Computed values

We ran r²SCAN on BaScIrO6 (space group P312, #149) and found that its net magnetic moment μ is 0.00 μ_B/atom.
We ran r²SCAN on Y2MgRu3 (space group P63/mmc, #194) and found that its mean Y Bader volume is 15.7 Å³, its mean Mg Bader volume is 5.9 Å³ and its mean Ru Bader volume is 24.9 Å³.
When PbHgTc2O8 (space group R-3m) is calculated with r²SCAN, the mean Pb Bader volume is 21.6 Å³, the mean Hg Bader volume is 41.6 Å³, the mean Tc Bader volume is 11.1 Å³ and the mean O Bader volume is 17.7 Å³.
We ran r²SCAN on Au8In2Al (space group Immm, #71) and found that its mean interband ε″ (800–2500 nm) is 34.
When Na2Li2TiSe4 (space group I-42m, #121) is calculated with r²SCAN+rVV10 shifted to the HSE06 gap, the n∞ is 2.05, the ion-clamped dielectric constant is 4.21, the refractive index at a wavelength of 589 nm is 2.18, the static electronic birefringence is 0.040, the birefringence Δn at 589 nm is 0.053 and the Abbe number Vd is 9.9.
We ran r²SCAN + SOC on AlBS3 (space group Cmc21) and found that its hole-band spin splitting is 0.00 meV and its spin splitting of the conduction band is 0.00 meV.
We ran r²SCAN on Hf2PdSb (space group P21/m) and found that its mean interband ε″ (800–2500 nm) is 32.
We ran r²SCAN+rVV10 on RbKAu2Te2 (space group P-3m1) and found that its absorption cross section per unit volume of a small sphere in water from 400 to 700 nm is 6.1 μm²/μm³ and its absorption cross section per unit volume of a small sphere in water from 700 to 1350 nm is 4.9 μm²/μm³.
When Cu10Mn2Sb4S13 (space group I-42m, #121) is calculated with r²SCAN, the net magnetic moment μ is 0.00 μ_B/atom.
We ran r²SCAN+U+rVV10 shifted to the HSE06 gap on Cr2XeF10 (space group P-1, #2) and found that its refractive index at 589 nm at 35° to the c axis is 1.64, its refractive index at 589 nm in a direction 37° from the a axis is 1.69 and its 589 nm refractive index along an indicatrix axis inclined at 9° to b is 1.84.
We ran r²SCAN on Ra3CdGe2O8 (space group P-3m1, #164) and found that its mean Ra Bader volume is 26.9 Å³, its mean Cd Bader volume is 13.6 Å³, its mean Ge Bader volume is 7.9 Å³ and its mean O Bader volume is 15.5 Å³.
We ran r²SCAN on Ca3Mg7Sn4 (space group C2/m, #12) and found that its Ca 3d projected DOS at the Fermi level (states/eV per Ca atom) is 0.32, its Sn 5s projected DOS at the Fermi level (states/eV per Sn atom) is 0.027 and its Sn 5p projected DOS at the Fermi level (states/eV per Sn atom) is 0.43.